## OsNO2F6 [Cmmm], at 6 GPa
rVV10 results
remark: without LO-TO splitting
top optical phonon: 2328 cm⁻¹

## beta-W, +2.4% biaxial strain in the (110) plane, other dimensions held
EAM (force field) results
remark: without LO-TO splitting
top optical phonon: 197 cm⁻¹